SrHBr (P4/nmm), neutral vacancy on the hydrogen sublattice (VH), 24-atom host supercell by r²SCAN → total spin moment per cell 0.999 Bohr magnetons, largest on-site spin moment 0.046 Bohr magnetons